As measured, HfN (Fm-3m) has a superconducting temperature of 6.2 K. According to anisotropic Eliashberg theory in PBEsol, HfN in P63/mmc has a critical temperature within the anisotropic Migdal–Eliashberg formalism of 0.2 K.